DFT results

crystal	case	functional	remark	O vacancy filling energy relative to ½N2 (q = 0 empty, q = -1 filled, E_F at the CBM, negative if exothermic) [eV]	O vacancy filling energy relative to ½N2 (q = +2 empty, q = -1 filled, E_F at the CBM, negative if exothermic) [eV]
O-site N dopant in low-density a-InGaZnO4 (4.75 g/cc)	at an O site originally bonded to Ga at 1.80 Å, Zn at 1.91 Å, Zn at 2.10 Å	HSE06 (relaxed in HSE06)	a learned potential made the glass; not checked against measurements, and a related check on crystals missed; one site in one model	0.66	-1.44